First-principles data

PBEsol predicts that V(Zr)^{0} (11-fold site) in GeZr2 (#157) (Ge-rich limit, 27-atom supercell) has a defect formation enthalpy ΔHf of 2.46 eV.
r2SCAN gives a neutral Rb vacancy (7-fold site) in Rb3RhF6 (P-1) (30-atom cell, from the pure elements) a defect formation enthalpy ΔHf of 3.83 eV.